a-In-Zn-O (cation ratio In:Zn = 1:1), O atom (bonded to 2 In and 2 Zn; 3.47 Å from the defect) at interstitial H (charge +1; as a hydroxyl; nearest metals Zn at 2.5 Å, Zn at 2.5 Å, Zn at 2.5 Å, In at 2.7 Å and In at 2.8 Å) by LAK on r2SCAN geometries (remark: such values missed their lab check; a learned potential made the glass; includes a lasting rearrangement of the glass) => NQCC C_Q for ¹⁷O 1.64 MHz
amorphous Ga-Zn oxide (Ga:Zn = 5:1), O atom (bonded to 4 Ga; to 3 Ga without the defect; 3.07 Å from the defect) at an O vacancy (charge 0; the missing O was bonded to 3 Ga and 1 Zn; nearest metals Ga at 1.6 Å, Ga at 1.8 Å, Ga at 2.1 Å, Zn at 2.7 Å and Ga at 3.5 Å) by LAK on r2SCAN geometries (remark: such values missed their lab check; a learned potential made the glass; the sign means little, as η is near 1) => NQCC C_Q for ¹⁷O 2.16 MHz
a-In-Ga-O (cation ratio In:Ga = 1:1), O atom (bonded to 3 In and 1 Ga; 2.85 Å from the defect) at an O vacancy holding two H (charge 0; as two H on metals; the missing O was bonded to 3 Ga; nearest metals Ga at 1.6 Å, Ga at 2.1 Å, Ga at 2.4 Å, In at 3.3 Å and Ga at 3.4 Å) by HSE06 on r2SCAN geometries (remark: such values missed their lab check; a learned potential made the glass; includes a lasting rearrangement of the glass) => NQCC C_Q for ¹⁷O 3.00 MHz
amorphous Ga2O3, O atom (bonded to 3 Ga; 3.71 Å from the defect) at an O vacancy holding one H (charge +1; as H on metal; the missing O was bonded to 3 Ga; nearest metals Ga at 1.8 Å, Ga at 2.1 Å, Ga at 2.4 Å, Ga at 3.2 Å and Ga at 3.5 Å) by r2SCAN (remark: such values missed their lab check; a learned potential made the glass) => NQCC C_Q for ¹⁷O 5.24 MHz, quadrupolar asymmetry parameter η<sub>Q</sub> 0.58